First-principles data

1. SrBaAs3 (Cmmm): r2SCAN+rVV10 volume-specific absorption cross-section σ_abs/V of a small sphere in H₂O (400–700 nm) 10 μm²/μm³, volume-specific absorption cross-section σ_abs/V of a small sphere in H₂O (700–1350 nm) 10 μm²/μm³
2. Rh2EuP2 (I4/mmm): r²SCAN volume-specific absorption cross-section σ_abs/V of a small sphere in H₂O (400–700 nm) 17 μm²/μm³, volume-specific absorption cross-section σ_abs/V of a small sphere in H₂O (700–1350 nm) 5.6 μm²/μm³
3. L12 Ir3V: r²SCAN volume-specific absorption cross-section σ_abs/V of a small sphere in H₂O (400–700 nm) 6.0 μm²/μm³, volume-specific absorption cross-section σ_abs/V of a small sphere in H₂O (700–1350 nm) 2.2 μm²/μm³
4. La5Co2Zn2 (Cmce): r²SCAN volume-specific absorption cross-section σ_abs/V of a small sphere in H₂O (400–700 nm) 17 μm²/μm³, volume-specific absorption cross-section σ_abs/V of a small sphere in H₂O (700–1350 nm) 4.3 μm²/μm³
5. AlGaPdRu (Pmmm): r²SCAN volume-specific absorption cross-section σ_abs/V of a small sphere in H₂O (400–700 nm) 17 μm²/μm³, volume-specific absorption cross-section σ_abs/V of a small sphere in H₂O (700–1350 nm) 6.4 μm²/μm³
6. Ta2SeS2 (P2_1/m): r²SCAN volume-specific absorption cross-section σ_abs/V of a small sphere in H₂O (400–700 nm) 10 μm²/μm³, volume-specific absorption cross-section σ_abs/V of a small sphere in H₂O (700–1350 nm) 7.3 μm²/μm³
7. PbPtLuLi (F-43m): r²SCAN volume-specific absorption cross-section σ_abs/V of a small sphere in H₂O (400–700 nm) 8.8 μm²/μm³, volume-specific absorption cross-section σ_abs/V of a small sphere in H₂O (700–1350 nm) 2.3 μm²/μm³
8. Cu4Mo (I4/mmm): r²SCAN volume-specific absorption cross-section σ_abs/V of a small sphere in H₂O (400–700 nm) 14 μm²/μm³, volume-specific absorption cross-section σ_abs/V of a small sphere in H₂O (700–1350 nm) 3.6 μm²/μm³
9. Pt2PdBa2 (C2/c): r²SCAN volume-specific absorption cross-section σ_abs/V of a small sphere in H₂O (400–700 nm) 15 μm²/μm³, volume-specific absorption cross-section σ_abs/V of a small sphere in H₂O (700–1350 nm) 5.8 μm²/μm³
10. Al2GaNi3 (P4/mmm): r²SCAN volume-specific absorption cross-section σ_abs/V of a small sphere in H₂O (400–700 nm) 20 μm²/μm³, volume-specific absorption cross-section σ_abs/V of a small sphere in H₂O (700–1350 nm) 10 μm²/μm³
11. Sn2In3PtBa3 (P-62m): r²SCAN volume-specific absorption cross-section σ_abs/V of a small sphere in H₂O (400–700 nm) 17 μm²/μm³, volume-specific absorption cross-section σ_abs/V of a small sphere in H₂O (700–1350 nm) 4.6 μm²/μm³
12. Fe2La2O7 (Fd-3m): r2SCAN+U volume-specific absorption cross-section σ_abs/V of a small sphere in H₂O (400–700 nm) 12 μm²/μm³, volume-specific absorption cross-section σ_abs/V of a small sphere in H₂O (700–1350 nm) 14 μm²/μm³
13. Rh2MoO6 (P42/mnm): r²SCAN volume-specific absorption cross-section σ_abs/V of a small sphere in H₂O (400–700 nm) 18 μm²/μm³, volume-specific absorption cross-section σ_abs/V of a small sphere in H₂O (700–1350 nm) 2.6 μm²/μm³
14. InCa4Si (C2/c): r²SCAN volume-specific absorption cross-section σ_abs/V of a small sphere in H₂O (400–700 nm) 31 μm²/μm³, volume-specific absorption cross-section σ_abs/V of a small sphere in H₂O (700–1350 nm) 5.3 μm²/μm³
15. Ac2Ir5B4 (Fmmm): r²SCAN volume-specific absorption cross-section σ_abs/V of a small sphere in H₂O (400–700 nm) 13 μm²/μm³, volume-specific absorption cross-section σ_abs/V of a small sphere in H₂O (700–1350 nm) 3.7 μm²/μm³
16. Fe4NbMg (F-43m): r²SCAN volume-specific absorption cross-section σ_abs/V of a small sphere in H₂O (400–700 nm) 12 μm²/μm³, volume-specific absorption cross-section σ_abs/V of a small sphere in H₂O (700–1350 nm) 4.1 μm²/μm³